Computed values

[LDA] rutile TiO2 (space group P42/mnm) (remark: doubtful: it includes the strain energy of another functional's geometry): formation energy = -3.5 eV/atom [lab value: formation enthalpy -218 kcal/mol (rutile)]
[LDA] (0001)-oriented Rh3Ga2Al2 surface (space group R-3m, No. 166), 20.2 Å thin film (remark: doubtful: it includes the strain energy of another functional's geometry): surface energy = 1.5 J/m2
[HSE06] CuSn2 (space group Fm-3m, No. 225) (remark: doubtful): density of states within about 0.4 eV of the Fermi level = 0.419 states/eV per atom
[r²SCAN] Hf5Ge3N (space group P63/mcm, No. 193), neutral vacancy on the Hf sublattice (VHf) (17-fold site), supercell size: 36 atoms, reference: pure elements: formation energy = 3.5 eV
[SG4] Ag2Cu2In (space group R-3m), (10-11) surface, 10.0 Å film (remark: doubtful: it includes the strain energy of another functional's geometry): surface energy = 0.6 J/m2
[r²SCAN] Nb2AlC MAX phase, Pt atom occupying a Nb lattice site (PtNb), 1 out of 16: substitution energy = 2.0 eV
[r²SCAN] La2PdCu3As4 (space group C222, No. 21), Au atom occupying a Cu lattice site (AuCu) (4-fold site), 1 out of 9: density of states within about 0.4 eV of the Fermi level = 0.312 states/eV per atom
[PBEsol] wurtzite cadmium telluride, Hg atom occupying a Cd lattice site (HgCd), 1 out of 18: substitution energy = 0.5 eV